[HSE06-D3//r²SCAN+rVV10] AlMe2Cl adsorbed on bare Si(100), with buckled dimers (p(2×2)), 0.85 intact molecules per nm² (remark: the same calculation in r2SCAN+rVV10 missed its lab check; partly dissociated, with a bond stretched by over 18%; at best metastable, as a reacted form is lower in r2SCAN+rVV10): adsorption energy referenced to half a gas-phase [AlMe2Cl]2 molecule = -1.41 eV
[BEEF-vdW on rescaled rev-vdW-DF2 geometries] P(ads) on the Cu (111) facet, 2.0 P/nm², most stable site (remark: the same calculation in rev-vdW-DF2 missed its lab check on pure metals): phosphorus adsorption energy ΔE_ads referenced to PH₃(g) − 3/2 H₂(g) (negative values are exothermic) = -0.19 eV
[HSE06-D3//r²SCAN+rVV10] AlMe2Cl adsorbed on bare Ge(111), with adatoms and rest atoms (2×2), coverage 0.60 per nm², intact (remark: the same calculation in r2SCAN+rVV10 missed its lab check): adsorption energy referenced to half a gas-phase [AlMe2Cl]2 molecule = -0.59 eV
[HSE06-D3//r²SCAN+rVV10] AlMe3 adsorbed on a free monolayer of h-BN, 0.74 intact molecules per nm² (remark: not checked against measurements): adsorption energy with respect to half a free trimethylaluminum dimer = -0.06 eV
[RPBE-D3//r²SCAN+rVV10] AlCl3 adsorbed on fluorinated MgO(111), with 13.1 bridging F per nm², coverage 1.09 per nm², intact (remark: not checked against measurements): binding energy relative to ½ Al₂Cl₆ (negative = more stable than ½ Al₂Cl₆) = 0.00 eV
[HSE06-D3(BJ) on r²SCAN+rVV10 geometries] one Ar atom on free-standing monolayer h-BN with a four-atom hole (one N and its three neighbours) whose 6 rim atoms are replaced by O (remark: r2SCAN+rVV10 missed its lab check on the few such cases measured): energy of physisorption (negative if energetically favourable) = -0.109 eV
[RPBE-D3(0) on r²SCAN+rVV10 geometries] one H2O molecule on free-standing graphene with a six-atom hole (one ring) whose 6 rim atoms are replaced by O (remark: r2SCAN+rVV10 missed its lab check on the few such cases measured): energy of physisorption (negative if energetically favourable) = -0.280 eV
[r²SCAN+rVV10] Me3Al on the unpassivated NiAl(110) surface, 1.08 intact molecules per nm² (remark: this method missed its lab check): adsorption energy with respect to half a free trimethylaluminum dimer = -0.50 eV
[ωB97M-V//r²SCAN+rVV10] AlMe2Cl adsorbed on 4H-SiC(000-1), with one H on each top C atom, coverage 1.02 per nm², intact (remark: not checked against measurements): adsorption energy referenced to half a gas-phase [AlMe2Cl]2 molecule = 0.16 eV
[HSE06-D3(BJ) on r²SCAN+rVV10 geometries] one Ne atom on free-standing monolayer 1T-HfS2 with one S vacancy in the upper face (remark: r2SCAN+rVV10 missed its lab check on the few such cases measured): adsorption energy (in its physisorption well on the upper side, negative if bound) = -0.065 eV, adsorption energy (in its physisorption well on the way out below, negative if bound) = -0.040 eV
[rev-vdW-DF2//r²SCAN+rVV10] AlMe3 adsorbed on GaN(0001), with three Cl for every four top Ga atoms, 0.95 intact molecules per nm² (remark: not checked against measurements; the slab has an unscreened polarization field; at best metastable, as a reacted form is lower in r2SCAN+rVV10; a bond of the surface opens): adsorption energy with respect to half a free trimethylaluminum dimer = -0.21 eV
[rev-vdW-DF2//r²SCAN+rVV10] clean GaAs(001)-(2×4)β2, reaction As4(g) → As4* (adsorption of a growth species), periodic surface cell, 2.55 nm² (remark: not checked against measurements): reaction energy for adsorption (negative if exothermic) = -0.85 eV
[rev-vdW-DF2//r²SCAN+rVV10] clean Si(001)-2×1, with its top layer of Ge, reaction InCH3(g) → InCH3* (adsorption of a growth species), 2.36 nm² cell (remark: not checked against measurements): adsorption energy (negative if bound) = -1.82 eV
[r²SCAN+rVV10] AlMe3 adsorbed on bare InAs(110), coverage 0.64 per nm², intact (remark: this method missed its lab check): adsorption energy with respect to half a free trimethylaluminum dimer = -0.69 eV
[rev-vdW-DF2 on r²SCAN+rVV10 geometries] one Ne atom on free-standing monolayer h-BN with a six-atom hole (one ring) whose 6 rim atoms each carry one H (remark: r2SCAN+rVV10 missed its lab check on the few such cases measured): energy of physisorption (negative if energetically favourable) = -0.036 eV
[ωB97M-V//r²SCAN+rVV10] AlMe3 adsorbed on AlN(0001), with three F for every four top Al atoms, coverage 1.00 per nm², intact (remark: not checked against measurements; the slab has an unscreened polarization field; a bond of the surface opens): adsorption energy with respect to half a free trimethylaluminum dimer = -2.73 eV
[r²SCAN+rVV10] clean AlAs(110), reaction InCl(g) → InCl* (adsorption of a growth species), 1.36 nm² cell (remark: not checked against measurements): adsorption energy (negative if bound) = -2.00 eV
[rev-vdW-DF2//r²SCAN+rVV10] AlCl3 adsorbed on bare α-quartz SiO2(0001), closed by siloxane bridges, coverage 0.70 per nm², intact (remark: not checked against measurements): binding energy relative to ½ Al₂Cl₆ (negative = more stable than ½ Al₂Cl₆) = 0.04 eV
[rev-vdW-DF2 on r²SCAN+rVV10 geometries] one He atom on free-standing monolayer h-BN with a six-atom hole (one ring) whose 6 rim atoms each carry one H (remark: r2SCAN+rVV10 missed its lab check on the few such cases measured): energy of physisorption (negative if energetically favourable) = -0.021 eV
[RPBE-D3//r²SCAN+rVV10] AlMe2Cl adsorbed on fluorinated α-Al2O3(0001), with 5.1 terminal F and 5.1 bridging F per nm², 0.73 intact molecules per nm² (remark: not checked against measurements): adsorption energy referenced to half a gas-phase [AlMe2Cl]2 molecule = -0.82 eV
[rev-vdW-DF2//r²SCAN+rVV10] AlMe3 adsorbed on β-Si3N4(0001) with 6.0 OH and 6.0 NH per nm², 0.67 intact molecules per nm² (remark: not checked against measurements; the surface is metastable, as it has a lower form): adsorption energy with respect to half a free trimethylaluminum dimer = -0.54 eV
[rev-vdW-DF2//r²SCAN+rVV10] AlMe2Cl adsorbed on fluorinated monoclinic HfO2(-111), with 18.3 F per nm², 0.76 intact molecules per nm² (remark: not checked against measurements; the surface is metastable, as it has a lower form; a bond of the surface opens): adsorption energy referenced to half a gas-phase [AlMe2Cl]2 molecule = -0.52 eV
[r²SCAN+rVV10] mixed-dimer (2×4) reconstruction of clean InP(001), reaction GaCl(g) → GaCl* (adsorption of a growth species), periodic surface cell, 2.77 nm² (remark: not checked against measurements; a bond of the slab itself opens): reaction energy for adsorption (negative if exothermic) = -1.30 eV
[vdW-DF2] Ag(111) with adsorbed AlCl₃ and no other surface species or termination layer, 0.87 intact molecules per nm² (remark: the same calculation in r2SCAN+rVV10 missed its lab check): binding energy relative to ½ Al₂Cl₆ (negative = more stable than ½ Al₂Cl₆) = -0.14 eV